Computed values

An Al atom (bonded to 3 C, and to 2 Ru and Al of the surface) of intact adsorbed AlMe3 on RuAl(110) (clean surface) (coverage 1.00 per nm²) was studied in RPBE ΔSCF on r2SCAN+rVV10 geometries (remark: not checked against measurements), where its core-level Al 2p3/2 binding-energy shift (relative to Al bonded to 3 C in gaseous AlMe3, after adding the adsorbate-free surface's work function) equals -1.91 eV.
Within hybrid DFT (HSE06), an interstitial H atom paired with a Si substitutional on B in zinc-blende boron nitride (in its lowest form at each charge) (remark: not checked against measurements) is found to have a formation energy relative to the unstrained crystal at -1.5% hydrostatic volume strain, defect charge 0 of 367 meV, a formation energy relative to the unstrained crystal at +1.5% hydrostatic volume strain, defect charge 0 of -357 meV, a ΔE_f at -2% biaxial strain in the (001) plane, lowest-energy defect orientation, q = 0 of 776 meV, a ΔE_f at +2% biaxial strain in the (001) plane, lowest-energy defect orientation, q = 0 of -729 meV, a ΔE_form (-1% strain, uniaxial stress ∥ [110], q = 0, most stable orientation) of 163 meV and a ΔE_form (+1% strain, uniaxial stress ∥ [110], q = 0, most stable orientation) of -216 meV.
Within DD-RSH-CAM, a C substitutional on F in rhombohedral aluminum fluoride is found to have a minimum C–F interatomic distance in charge state +3 of 1.23 angstrom, a displacement of C from the lattice site in charge state +3 of 1.78 angstrom, a minimum C–F interatomic distance in charge state +2 of 1.36 angstrom, a displacement of C from the lattice site in charge state +2 of 1.61 angstrom, a minimum C–F interatomic distance in charge state +1 of 1.31 angstrom and a displacement of C from the lattice site in charge state +1 of 0.62 angstrom.
The reaction HCl(g) → Cl(surface) + 1/2 H2(g) on Cl/Al(111) with 3.6 Cl atoms nm⁻² adsorbed on the originally clean surface (0.83 nm² cell) was studied in r2SCAN+rVV10 (remark: this method missed its lab check; a rebuilt layer, which a real surface needn't reach), where its mean energy of reaction for building up this coverage from zero equals -1.23 eV.
Within PBE0-D3(BJ)//ωB97X-D3(BJ), the gas-phase dissociative ionization e⁻ + W(NtBu)2(NMe2) → W(NtBu)(NMe2) + NtBu⁺ (rearranged) + 2 e⁻ (remark: not checked against measurements; a ground state's spin is unsure) is found to have a thermodynamic energy threshold E_thr at 0 K of 11.58 eV.
Sr on Si's site in 3C-SiC (F-43m) was studied in r2SCAN with HSE06 band edges, where its no-phonon line energy for hole trapping by the defect in charge state 0 equals 1.15 eV, its relaxation energy for hole capture in charge state 0 equals 0.22 eV, its mean phonon energy ħω for hole capture at q = 0 equals 76 meV, its S (Huang–Rhys, lower bound) for h⁺ capture at q = 0 equals 2.8, its classical barrier for nonradiative hole capture in charge state 0 equals 1.01 eV and its spectral width of the emission at T = 300 K (h⁺ capture, initial q = 0) equals 0.32 eV.
LaAg3Al2 (P6/mmm) (r2SCAN structure) was studied in LAK + Boltzmann transport with a constant mean free path (remark: the same calculation in r2SCAN missed its lab check), where its weak-field ordinary Hall coefficient at 295 K with the magnetic field along the a axis equals 1.34 ×10⁻¹⁰ m³/C, its low-field ordinary R_H (295 K, H ∥ c) equals 3.49 ×10⁻¹⁰ m³/C and its orientationally averaged weak-field ordinary Hall coefficient at 295 K equals 2.06 ×10⁻¹⁰ m³/C.
The step along [1-11] on the (110) surface of Mo (Im-3m) (unreconstructed, one layer high, from the vicinal (6 5 -1) surface with terraces 14.1 Å wide) was studied in RPBE on rescaled PBEsol geometries (remark: the same calculation in r2SCAN+rVV10 missed its lab check), where its step formation energy E_step per unit cell along the step equals 388 meV and its ledge energy per unit length equals 141.3 meV/Å.